Simulation summary

We ran r2SCAN on a Ga atom (bonded to 4 O; 3.77 Å from the defect) at an O vacancy holding one H (charge -1; as H on metal; the missing O was bonded to 1 In, 1 Ga and 1 Zn; nearest metals Ga at 1.8 Å, Zn at 2.1 Å, In at 2.3 Å, Zn at 2.9 Å and Zn at 3.2 Å) in amorphous InGaZnO4 of low density (5.24 g/cm³) (remark: not checked against measurements; a learned potential made the glass; it may ionize in a larger cell; metals trap two of the electrons, and in HSE06 such forms are almost never as stable as charge +1; without the cell's charged background, about 0.2 eV higher per unit of positive charge; with the core hole its sign may differ) and found that its initial-state Ga 1s binding-energy shift (relative to its element's mean in the defect-free film) is -0.08 eV and its initial-state Ga 1s binding-energy shift (relative to the same atom without the defect) is 0.21 eV.